* cubic Si (space group Fd-3m), in tension along [221], other stresses relaxed: RPBE (remark: the same calculation in r2SCAN missed its lab check) ideal tensile strength (first maximum of the true stress) 19.1 GPa